Calculated properties

K4ZnW3O12 in P-1 was studied in r2SCAN, where its calculated dE_g^dir/d ln V equals 1.37 eV and its modulus of hydrostatic compression equals 29.9 GPa.
orthorhombic NbO(PO4) was studied in r2SCAN, where its calculated dE_g^dir/d ln V equals -3.67 eV and its modulus of hydrostatic compression equals 152 GPa.